Calculated properties

Q: What does RPBE on rescaled r2SCAN geometries give for (100) cleavage through a layer of substitutional W on Ti sites in cubic titanium nitride (Fm-3m, #225) (2.79 W/nm² (1 per 4 in-plane primitive cells), charge-neutral cell, cleaved between planes 2.12 Å apart, Ti and N in the outermost layer of both faces) (remark: not checked against measurements)?
A: The change in relaxed cleavage energy per tungsten atom (energy of segregation from the crystal to the cleaved surface, negative means embrittlement) is -0.17 eV, the relative change in relaxed cleavage energy compared with the pristine crystal is -3.6 % and the Griffith work of fracture after relaxation (both fracture surfaces together) is 1.97 J/m^2.

Task: estimate the rev-vdW-DF2 result for CC(O)CCO adsorbed on Ir(100) (remark: this method missed its lab check).
Answer: E_form (ref. CH4(g), H2O(g), H2(g)) 5.71 eV

Q: What does r2SCAN+rVV10 give for one triplet O2 molecule in glassy GeO2 (at one cell's bottleneck, in a ring of 8 Ge and 8 O atoms, centred 1.44 Å from the nearest atom of the undisturbed glass, closest contact O to O 2.57 Å, at the transition state) (remark: a learned potential made the glass; bonds of the glass change; the search can miss sites where the gas takes an electron or reacts; the barrier is only a lower bound for its path)?
A: The highest harmonic eigenfrequency of the guest with the glass immobilised is 1620 cm⁻¹, the 2nd highest harmonic vibrational wavenumber of the guest in the rigid glass is 250 cm⁻¹, the 3rd highest harmonic normal-mode frequency of the gas species with the glass network fixed is 200 cm⁻¹, the 4th highest guest harmonic frequency in the frozen-host approximation is 190 cm⁻¹ and the 5th highest guest harmonic frequency in the frozen-host approximation is 120 cm⁻¹.

Q: What does DFT-r2SCAN give for an O atom (bonded to 3 In and 1 Zn; 2.94 Å from the defect) at an O vacancy with one H 2.1 Å away (charge -1; as H on metal; the missing O was bonded to 3 In and 1 Zn; the metals nearest to the vacant site are In at 1.6 Å, In at 1.8 Å, Zn at 2.4 Å, In at 2.8 Å and In at 3.5 Å) in amorphous InGaZnO_x (In/Ga/Zn molar ratio 10/1/1) (remark: such values missed their lab check; a learned potential made the glass; it may ionize in a larger cell; metals trap two of the electrons, and in HSE06 such forms are almost never as stable as charge +1)?
A: The oxygen-17 quadrupolar coupling C_Q is -3.71 MHz and the η (EFG) is 0.75.

Task: estimate the HSE06 on r2SCAN geometries result for an O atom (bonded to 1 In and 2 Ga; 3.58 Å from the defect) at interstitial H (charge -1; as a hydroxyl; nearest metals Ga at 2.5 Å, In at 2.6 Å, Ga at 2.8 Å, In at 2.9 Å and Ga at 2.9 Å) in a-In-Ga-O (cation ratio In:Ga = 1:2) (remark: such values missed their lab check; a learned potential made the glass; metals trap two of the electrons, and in HSE06 such forms are almost never as stable as charge +1; includes a lasting rearrangement of the glass).
Answer: oxygen-17 quadrupolar coupling C_Q 5.63 MHz

Task: estimate the HISS result for F at an interstitial site in amorphous In-Ga-Zn oxide (In:Ga:Zn = 4:2:3 at. ratio) (mean across sites) (remark: a learned potential made the glass; not checked against measurements; a lower hop is often missed; one hop doesn't show how mobile it is).
Answer: lowest Em for one F hop, q = -1 1.47 eV

Q: What does PBEsol ΔSCF on r2SCAN+rVV10 geometries give for a Cl atom (bonded to Ga of the surface) of reacted SiHCl3 (split into Cl2HSi (on As) and Cl (on Ga)) on pristine GaAs(110) (surface concentration Γ = 0.74 nm⁻²) (remark: its lab check passed, but had no case like this; other products may be lower)?
A: The EB(Cl 2p3/2) (adsorbate-free surface E_vac = 0, calibrated to one experimental line) is 202.89 eV.

Q: What does PBE0-D3(BJ)//ωB97X-D3(BJ) give for gas-phase ligand exchange between InCl3 and BBr3 to form InBrCl2 and BBr2Cl (remark: not checked against measurements)?
A: The H(products) − H(reactants) at 298 K is -30.3 kJ mol⁻¹.

Task: estimate the DFT-r2SCAN result for Pd diffusion along the coincidence interface of Rh(111) with Al-terminated α-Al2O3(0001) (matched at 3:1 surface cells, rotated by 30°, Al2O3 strained by -2.2% and -2.2%) (remark: this method missed its lab check; an idealized interface; the cell's two interfaces act on each other across the thin layer).
Answer: migration energy of the substitutional palladium–rhodium vacancy complex along [-101] 1.62 eV and migration energy of the substitutional palladium–rhodium vacancy complex along [1-21] 1.62 eV

Q: What does DFT-HSE06 give for the C-C pair (CO–CO) in HZO (Pc, #7) (polar orthorhombic phase, Hf and Zr in alternate (001) planes, charge +1, spin 1/2, on the O site with 2 Hf and 2 Zr at a mean 2.19 Å and the O site with 2 Hf and 2 Zr at a mean 2.19 Å, about C1 symmetry, nucleus: Zr with 6 O at 1.97 to 2.43 Å and 2 C at 2.28 to 2.32 Å, 2.28 Å from the atom with the most spin) (remark: hardly checked against measurements for such a metal; this charge is never the stable one; much of the isotropic part may be the PAW potential's error; the isotropic part is numerically unsure by about 3 MHz; the orbital term is left out, and may be large; the isotropic part lacks core polarization)?
A: The A(⁹¹Zr) principal value (smallest in magnitude) is 14.1 MHz, the A(⁹¹Zr) principal value (middle in magnitude) is 29.1 MHz and the ⁹¹Zr principal hyperfine coupling constant of largest magnitude is 38.6 MHz.

Task: estimate the DFT-r2SCAN result for a Fe interstitial defect (Fe_i) in hexagonal titanium diboride (P6/mmm, #191).
Answer: q_Bader(Fe) -0.24 e, Fe magnetic moment 0 μB, V_rel 15.8 Å³, shortest Fe-Ti interatomic distance 1.85 angstrom and shortest Fe-B interatomic distance 1.91 angstrom

Q: What does r2SCAN+rVV10 give for the band of the antisymmetric N-H stretch of NH2 bonded to Si (the higher in wavenumber of 2 such; one mode per cell) at the reacting site before the step N-H* + HfCl4 → N-HfCl3* + HCl on amorphous Si3N4 with surface NH2 (4.3 nm⁻²) and NH (4.3 nm⁻²) (cell area 1.2 nm²) (remark: one small patch, and a learned potential made the glass)?
A: The mean bond distance of the stretching bonds is 1.011 angstrom and the axial component of the bond's Cartesian interatomic force constant is 41.9 eV/Å².

Task: estimate the B2GP-PLYP-D3(BJ)//ωB97X-D3(BJ) result for gaseous GaCp3 (name: tris(cyclopentadienyl)gallium) (remark: not checked against measurements).
Answer: vertical ionization potential 8.08 eV, AIE (cation rearranges) 7.55 eV, adiabatic electron affinity EA_ad 0.76 eV and anion vertical detachment energy 1.72 eV

Task: estimate the r2SCAN molecular dynamics result for the Te primary knock-on atom (PKA) in antimony telluride (tetradymite structure, recoil atom with 3 Sb bonds, 140-atom supercell at 0 K, r2SCAN+rVV10 equilibrium lattice, kicked along [-1 0.34 0.66 -0.45], 100° off the nearest bond, line of flight 1.7 Å from the Te atom 3.5 Å ahead) (remark: not checked against measurements; the damage lies in a narrow window, as a stronger kick left none; from the kinematics of one head-on collision with a free atom).
Answer: minimum incident H ion energy to transfer the threshold displacement energy (any surviving defect) 527 eV, minimum incident He ion energy to transfer the threshold displacement energy (any surviving defect) 139 eV, minimum incident B ion energy to transfer the threshold displacement energy (any surviving defect) 56.9 eV, minimum incident F ion energy to transfer the threshold displacement energy (any surviving defect) 36.3 eV, minimum incident Ar ion energy to transfer the threshold displacement energy (any surviving defect) 22.6 eV and minimum incident As ion energy to transfer the threshold displacement energy (any surviving defect) 17.6 eV

Q: What does DD-RSH-CAM give for Ce replacing Hf (CeHf) in tetragonal hafnium silicate (I41/amd, #141) (remark: this charge state isn't settled)?
A: The nearest-neighbour Ce–O distance, charge state +2 is 2.12 angstrom, the Δr(Ce) from the lattice site, q = +2 is 0.23 angstrom, the nearest-neighbour Ce–O distance, charge state +1 is 2.18 angstrom, the Δr(Ce) from the lattice site, q = +1 is 0.09 angstrom, the nearest-neighbour Ce–O distance, charge state 0 is 2.22 angstrom and the Δr(Ce) from the lattice site, q = 0 is 0.00 angstrom.

Task: estimate the PBE0-D3(BJ)//ωB97X-D3(BJ) result for the gas-phase reaction CoCp2 + SiCl(OSiH3)3 → CoCpCl + Si(OSiH3)3(cyclo[CHCHCHCHCH]) (second reactant: a molecular model of a chloride; surface modeled: silica) (remark: not checked against measurements; part of the path wasn't followed, so the barrier may be higher).
Answer: 298 K activation enthalpy for the doublet channel measured from the separated-reactant asymptote 146.6 kJ mol⁻¹

Task: estimate the r2SCAN with HSE06 band edges result for interstitial Li in Pb2ZrTiO6 (R3m) (in the growth that favours it most, with chemical potentials relative to the elements of -2.26 eV for Li) (remark: a lower state may be missing; not checked against measurements).
Answer: defect formation energy at the valence band maximum (q = +1) -1.05 eV and defect formation energy at mid-gap 0.89 eV

Q: What does rev-vdW-DF2//r2SCAN+rVV10 give for the etch step *Ta + *Cl → TaCl(g) (the Ta is an adatom, and takes Cl from the terrace) on Cl-covered Ta(110) (0.8 Cl atoms per nm² on the terrace) (1.23 nm² surface cell) (remark: not checked against measurements; a higher saddle may lie on the way; its electronic state is in doubt; the open-shell product is less sure)?
A: The Ea,overall (largest rise from any state to a later one, incl. desorption) is 7.04 eV.

Task: estimate the DFT-r2SCAN result for a Zn atom (bonded to 4 O; 3.69 Å from the defect) at interstitial H (charge -1; as H on metal; nearest metals In at 1.8 Å, Zn at 2.4 Å, Zn at 2.5 Å, In at 2.8 Å and Zn at 3.0 Å) in amorphous InGaZnO_x (In/Ga/Zn molar ratio 2/1/3) (remark: not checked against measurements; a learned potential made the glass; usually not the lowest form at this charge; without the cell's charged background, about 0.2 eV higher per unit of positive charge; with the core hole its sign may differ).
Answer: initial-state Zn 1s core-level binding energy shift relative to the Zn average in the defect-free film 0.41 eV and Zn 1s BE shift (initial state only, same atom, defective minus pristine) -0.03 eV

Task: estimate the harmonic transition-state theory on RPBE//rev-vdW-DF2 result for the Langmuir–Hinshelwood step CH3OH* + Cl* → CH3O* + HCl* on the (321) surface of Mo precovered with 7.2 Cl per nm² (surface cell area 1.11 nm²) (remark: the barrier may be too high, as the path starts above the reactants' lowest state).
Answer: common logarithm of the rate constant of the forward reaction in s⁻¹ per site, at 200 °C and unit coverages 0.6, common logarithm of the rate constant of the forward reaction in s⁻¹ per site, at 300 °C and unit coverages 2.7, common logarithm of the rate constant of the forward reaction in s⁻¹ per site, at 400 °C and unit coverages 4.1 and log10 of the reverse reaction rate per site in s⁻¹ at unit coverages and 300 °C 5.4

Q: What does LAK on r2SCAN geometries give for a Ga atom (bonded to 4 O; 2.69 Å from the defect) at an O vacancy with one H 3.0 Å away (charge -1; as H on metal; the missing O was bonded to 1 In, 1 Ga and 1 Zn; the metals nearest to the vacant site are Zn at 1.6 Å, In at 2.0 Å, Ga at 2.5 Å, Zn at 3.1 Å and Zn at 3.5 Å) in amorphous InGaZnO4 (cooled at 270 K/ps) (remark: such values missed their lab check; a learned potential made the glass; it may ionize in a larger cell; metals trap two of the electrons, and in HSE06 such forms are almost never as stable as charge +1; includes a lasting rearrangement of the glass)?
A: The C_Q(⁷¹Ga) is -15.8 MHz.

Task: estimate the DFT-PBEsol result for the band of the symmetric Si-Cl stretch of Cl bonded to Si (mixed with the Si-Si stretch of Si bonded to three Cl and Si; the higher in wavenumber of 2 such; one mode per cell) at the reacting site after the step SiHCl3(g) → SiCl3* + H* (at the two atoms of one dimer (bare Si and bare Si)) on bare Si(001)-2×1 (cell area 2.4 nm²) (remark: the product may have lower forms).
Answer: mean bond distance of the stretching bonds 2.061 angstrom

Task: estimate the r2SCAN ΔSCF result for the Sc-Si pair (ScGa–SiGa) in wurtzite gallium nitride (P63mc, #186) (charge +1, atom: Si with 4 N at 1.75 to 1.79 Å, part of the defect) (remark: such values missed their lab check; the frozen core may make Si's shifts 10 to 20% too large).
Answer: Si 2p core-level binding energy shift relative to substitutional Si on the Ga site in charge state +1 -0.09 eV, Si 2p initial-state CLS vs. Si_Ga (q = +1) -0.09 eV and final-state contribution to the Si 2p core-level shift relative to Si on the Ga site in charge state +1 0.00 eV

Task: estimate the harmonic transition-state theory on RPBE//rev-vdW-DF2 result for the surface reaction cyclo[C(CH2O)CHCHCHCH](ads) → cyclo[C(CH2)CHCHCHCH](ads) + O(ads) on Rh(100).
Answer: lg(k_fwd/s⁻¹) at 200 °C 4.3, lg(k_fwd/s⁻¹) at 300 °C 5.9, lg(k_fwd/s⁻¹) at 400 °C 7.1 and log10 of the reverse reaction rate per site in s⁻¹ at unit coverages and 300 °C 1.9

Task: estimate the r2SCAN with a full core hole result for an O atom (neighbours In at 2.08 Å (which has 5 O), In at 2.11 Å (4 O), In at 2.15 Å (5 O); 2.4 Å from the defect) at an O vacancy (charge 0; the missing O was bonded to 4 In; nearest metals In at 1.7 Å, In at 2.1 Å, In at 2.2 Å, In at 2.4 Å and Ga at 3.4 Å) in amorphous In-Ga-Zn oxide (In:Ga:Zn = 3:1:2) (remark: such values missed their lab check; a learned potential made the glass; includes a lasting rearrangement of the glass).
Answer: ΔE_onset (O K-edge XAS, relative to the same atom without the defect) -1.41 eV and shift in the center of gravity of the O K-edge absorption relative to the same atom without the defect 0.01 eV

Task: estimate the RPBE result for Si diffusion along the Σ5 twist grain boundary on the (001) plane of fcc Al (remark: the same calculation in r2SCAN missed its lab check).
Answer: energy of substitutional Si relative to the lowest-energy Si configuration there 0.00 eV, energy of the Si–vacancy complex on Al sites above the most stable Si configuration there 0.43 eV and Si interstitial(cy) energy relative to the Si ground-state configuration there 0.64 eV

Q: What does DFT-PBEsol give for BaTiO3 perovskite with 1 Ca on Ti sites and 1 oxygen vacancy per 8 f.u. (stress-free P1 cell, most stable ordering found, pseudocubic frame with a ≤ b ≤ c) (remark: the same calculation in r2SCAN+rVV10 missed its lab check; functionals give different space groups; the cell is polar, so this may be a frozen ferroelectric's response)?
A: The frequency of the a-polarised soft phonon is 34 cm⁻¹, the Δε_soft/ε_ion along a is 0.14 and the soft-mode dielectric strength normalised to the sum over all polar phonons (E ∥ c) is 0.18.

Q: What does transition-state theory on RPBE//r2SCAN+rVV10 give for the reaction Zn-O-H* + ZnEt2 → Zn-O-ZnEt* + C2H6 (next cycle's ligand exchange; following O-H* + ZnMe2 → O-ZnMe* + CH4 and then O-ZnMe* + H2O → O-Zn(OH)* + CH4; the grafted Zn is bonded to one O and one OH of the surface) on α-cristobalite SiO2(101) with 4.9 single silanols per nm² (1.63 nm² cell) (remark: r2SCAN+rVV10 missed its lab check on barriers; a barrierless path may exist; the reference surface relaxed to a lower form)?
A: The log10 of the barrier-crossing rate in s⁻¹ per vacant site from the gas phase at 100 °C and 1 Torr is -17.5, the log10 of the barrier-crossing rate in s⁻¹ per vacant site from the gas phase at 200 °C and 1 Torr is -13.6, the log10 of the barrier-crossing rate in s⁻¹ per vacant site from the gas phase at 300 °C and 1 Torr is -11.1 and the log10 of the barrier-crossing rate in s⁻¹ per vacant site from the gas phase at 400 °C and 1 Torr is -9.3.

Task: estimate the DFT-r2SCAN result for the B-N pair (BGe–NGe) in diamond-cubic germanium (Fd-3m, #227) (at the measured lattice, charge 0, C3v symmetry, local vibrational mode: the highest of 3, 2-fold degenerate).
Answer: harmonic vibrational frequency 616 cm⁻¹, harmonic wavenumber for a supercell of 64 lattice sites with single-k-point sampling 629 cm⁻¹ and harmonic wavenumber ν̃ after ¹¹B → ¹⁰B isotope substitution of the defect boron atom 644 cm⁻¹

Task: estimate the DFT-HSE06 result for a threefold-coordinated Ge with a dangling bond, bonded to two Ge and one Si, near the interface of SiO2 on strain-relaxed Si0.25Ge0.75(001) (0.5 Å into the Si0.25Ge0.75 from interface 2, total charge 0, reaction: Ge-H → H in one of that atom's back bonds) (remark: one path at one site in one model; the products have a lower arrangement; this method missed its lab check).
Answer: reverse barrier 0.11 eV and reaction energy 1.35 eV

Q: What does HSE06 ΔSCF on r2SCAN+rVV10 geometries give for a C atom (in C7H12NOZr; bonded to H, 2 C and Zr; one of 5 alike) of the adsorbed product of the step O-Zr(C5H5)(NMe2)2* + H2O → O-Zr(C5H5)(NMe2)(OH)* + HNMe2 (earlier: ZrCp(NMe2)3 binds at O-H and loses NMe2 as HNMe2) on hydroxylated monoclinic HfO2(-111), with 2.3 terminal OH and 2.3 bridging OH per nm² (coverage 0.76 per nm²) (remark: not checked against measurements; the product may have lower forms)?
A: The C 1s core-level shift (CLS) vs. C bonded to H, 2 C and Zr in gas-phase ZrCp(NMe2)3 is 0.06 eV.

Q: What does DFT-r2SCAN give for an O atom (bonded to 1 Ga and 3 Zn; 3.04 Å from the defect) at an O vacancy holding two H (charge 0; as two H on metals; the missing O was bonded to 1 In, 1 Ga and 1 Zn; nearest metals Ga at 1.7 Å, Zn at 2.1 Å, In at 2.2 Å, Zn at 3.4 Å and Ga at 3.5 Å) in amorphous In-Ga-Zn oxide (In:Ga:Zn = 2:1:2) (remark: such values missed their lab check; a learned potential made the glass)?
A: The oxygen-17 quadrupolar coupling C_Q is 2.95 MHz and the η (EFG) is 0.72.